First-principles data

Within Boltzmann equation in r2SCAN, with Ca's mass set to 70.8, Ca3Ge2O7 [#36] (temperature: 300, grain: 20, mass of: Ca, mass: 70.8) is found to have a mean lattice thermal conductivity in grains of 20 nm at 300 K by the Boltzmann equation in r2SCAN, with one element's mass changed of 2.24 W/(m K).